LaYO2I2 in Imma | PBE+D3(BJ) | largest normal-mode wavenumber at the simulation cell's Brillouin-zone center 544.7 cm⁻¹ | energy of mixing ΔE$_{mix}$ (reference states: LaOI and YOI, both in space group P4/nmm) 10.90 meV per atom | Voigt–Reuss–Hill shear modulus 23.32 GPa | aggregate Young's modulus Y (VRH) 56.84 GPa | Poisson's ratio (Voigt–Reuss–Hill average) 0.219
TiSiC2 in P3m1, In substituting for Ti (site 2 of 3), 1 in 9 | r²SCAN (remark: doubtful) | total magnetization of the cell 0.348 μ_B | largest local spin magnetic moment μ$_{spin}$ 0.017 μ_B